Computed values

r²SCAN+rVV10 on rev-vdW-DF2 geometries gives an ordered monolayer of the carboxylic acid C12H22O2 (R-COOH → RCOO* + ½ H2, R = undec-10-enyl) on bare Cu(111) surface (packing density 4.55 molecules/nm², 1 per supercell) (remark: this kind of calculation missed its lab check; such changes were mostly too negative) a change in work function on coating of -0.76 eV.